Computed values

Crystal & System & Theory & Remark & Sulfur 2p3/2 core-electron binding energy shift (ΔCEBE) from S bonded to 2 H in gaseous H$_2$S [eV] & Final-state term of ΔBE(S 2p3/2) vs. gas-phase H$_2$S (reference S bonded to 2 H) [eV] \\
\hline
silanol-terminated SiO$_2$ (α-cristobalite, (101) face) with 4.9 single ≡Si–OH sites per nm² & S atom (in C2H6OSSb; bonded to H and Sb) of the adsorbed product of the step O-Sb(OEt)2* + H2S → O-Sb(OEt)(SH)* + EtOH (earlier: Sb(OEt)3 binds at O-H and loses OEt as EtOH), coverage 0.61 per nm² & r2SCAN ΔSCF on r2SCAN+rVV10 geometries & not checked against measurements; the product may have lower forms; less sure, as electrons probably drifted into a level that the hole pulls down & -1.91 & -1.96 \\